Computed values

When Tl2AuF8 (C2/m, #12) is calculated with DFT (r2SCAN), the electron effective mass along a direction 25° from [10−1] is 0.39 m0, the electron effective mass along [010] is 0.46 m0 and the electron effective mass along a direction 7° from [101] is 0.47 m0.
When LaInBi3 (P21/m, #11) is calculated with r2SCAN+rVV10, the formation energy per atom is -0.43 eV per atom.
We ran r2SCAN shifted to the HSE06 gap on Na4CaP2 (R-3m, #166) and found that its computed offset of the absorption onset above the band gap is 0.12 eV, its threshold energy for direct absorption of 10 per micrometer is 2.54 eV, its absorption coefficient at 589 nm from direct transitions is 5.1 per μm and its ideal solar conversion efficiency of a 0.5 micron thick PV cell without phonon-assisted absorption is 26.8 %.
We ran DFT (r2SCAN) on Tl2TcClF5 (I4mm, #107) and found that its Néel transition temperature is 4.2 K, its mean-field estimate of the ordering temperature is 5.7 K, its Curie–Weiss θ is -7.8 K, its bandwidth of spin-wave excitations is 1.2 meV, its maximum spin wave speed c_max is 0.73 km/s and its minimum magnon velocity v_min is 0.48 km/s.
We ran DFT (r2SCAN) on orthorhombic molybdenum nickel boride and found that its plasma energy ħω_p is 3.32 eV, its vF,rms is 3.59 ×10⁵ m/s, its λ × ρ0 is 17.5 ×10⁻¹⁶ Ω m², its minimum plasma frequency is 3.22 eV, its maximum plasma frequency is 3.49 eV and its ρλ along the most favorable axis is 16.0 ×10⁻¹⁶ Ω m².
When CaPu(PO4)2 (C2/m, #12) is calculated with r2SCAN+U, the average Bader charge of Ca is 1.70 e, the average Bader charge of Pu is 2.66 e, the average Bader charge of P is 3.87 e and the average Bader charge of O is -1.51 e.
When NiCoSe4 (P21/c, #14) is calculated with DFT (r2SCAN), the Fermi-level DOS projected onto Ni 3d orbitals (per eV per Ni atom) is 0.13, the Fermi-level DOS projected onto Co 3d orbitals (per eV per Co atom) is 0.50 and the Fermi-level DOS projected onto Se 4p orbitals (per eV per Se atom) is 0.17.
We ran r2SCAN+U on Sr3CrSbO7 (I4mm, #107) and found that its absolute value of eQV_zz/h at the antimony nucleus is 235 MHz and its highest zero-field quadrupole resonance frequency of the Sb nuclei is 70.6 MHz.